DFT results

## LaRh2Zn3 [P6/mmm]
HSEsol results
calculated energy gap: 0.00 eV

## δ-Sb2Te, +1.5% biaxial (10-10) strain at constant perpendicular cell length
HSE06+D3(BJ) results
ΔE vs. the undeformed cell: 4.510 meV per atom
average in-plane stress (tensile positive): 1.576 GPa